Q: What does r2SCAN give for a substitutional gallium impurity at the gold site in cubic Sc-Co-Au compound ScCo4Au in F-43m (1 out of 4)?
A: The lattice constant a is 6.818 Å, the mean distance from the doped site to its 16 nearest neighbours is 2.843 Å and the change in volume per atom is -0.841 %.

Task: estimate the PBEsol result for Li4Pt3Si in R32.
Answer: density of states within about 0.4 eV of the Fermi level 0.258 states/eV per atom

Task: estimate the PBEsol result for a substitutional hafnium impurity at the bismuth site in cubic barium scandium bismuth oxide (Ba2ScBiO6) in Fm-3m (1 out of 4) (remark: doubtful).
Answer: net spin moment of the cell 0.242 μB and largest spin moment on one atom 0.018 μB

Task: estimate the rVV10 result for a 2D sheet of triclinic zinc bismuth fluoride (ZnBi2F12) in P-1 (1-layer).
Answer: cleavage energy 0.31 J/m2

Task: estimate the HSE06 result for the (10-11) face of rhombohedral copper antimonide (Cu2Sb3) in R-3c (5.6 Å thick film) (remark: doubtful: it includes the strain energy of another functional's geometry).
Answer: surface energy 0.32 J/m2

Q: What does MACE-MPA-0+D3(BJ) (machine-learned potential) give for a neutral niobium-on-magnesium antisite in orthorhombic magnesium niobium sulfide (MgNb2S4) in Pnnm (pure-element reservoirs, 28-atom supercell)?
A: The defect formation energy is 1.41 eV.

Q: What does r2SCAN give for orthorhombic In3Ga3P4Sb2 in Pmm2?
A: The lattice constant a is 4.160 Å, the lattice constant b is 4.162 Å and the lattice constant c is 17.80 Å.

Task: estimate the HSE06 result for monoclinic ordered Sr0.5Ca0.5O2 in C2/m.
Answer: volume 13.9 Å³/atom